First-principles data

- cubic Ir3CuN in No. 221: r2SCAN volume 13.0 Å3/atom
- monoclinic GaSb2Se in No. 12, started as C2/m: HSE06 (remark: doubtful: it includes the strain energy of another functional's geometry) ΔHf -0.25 eV per atom
- rhombohedral Ag2Zn3Tl3 in No. 155: r2SCAN calculated band gap 0.00 eV
- tetragonal PI5 (phosphorus pentaiodide) in No. 129, at 4 GPa: rev-vdW-DF2 (remark: doubtful) density of electronic states g(E) within roughly 0.4 eV on either side of the Fermi level 0.637 states/eV per atom
- tetragonal Ba2Sc2O5 in No. 123: MACE-MPA-0 (machine-learned potential) GH 43.75 GPa, VRH Young's modulus 115.4 GPa, elastic stiffness constant C11 154.9 GPa, elastic stiffness constant C12 128.5 GPa, elastic stiffness constant C13 59.97 GPa, elastic stiffness constant C33 160.1 GPa
- monoclinic Bi2S3 (bismuth(III) sulfide) in No. 11, on the lattice of Bi2Se3: r2SCAN energy at which optical absorption first reaches 10 per micrometre 2.259 eV, spectral reflectance at 589 nm 36.22 %, refractive index n (λ = 589 nm) 3.997, imaginary part of the refractive index at 589 nm 0.310, refractive index n (λ = 193 nm) 0.999, imaginary part of the refractive index at 193 nm 1.527
- trigonal Mo2MnS2Se4 in No. 156: r2SCAN+rVV10 (remark: not the ground state) calculated band gap 0.00 eV
- orthorhombic CsNaBi2Ti4O12 in No. 38, -0.5% biaxial strain in the (001) plane: r2SCAN (remark: doubtful) harmonic average of the effective mass of holes over crystal directions 1.498 m0
- cubic RhBiSe in No. 198, at 3 GPa: HSEsol calculated band gap 0.70 eV
- Lu3ZrRu4 in C2/m: PBEsol calculated band gap 0.00 eV
- tetragonal Ir2CoNiAl4 in No. 99: PBEsol volume 12.5 Å3/atom
- cubic MnRhCoAl in No. 216: PBEsol+DMFT calculated band gap 0.00 eV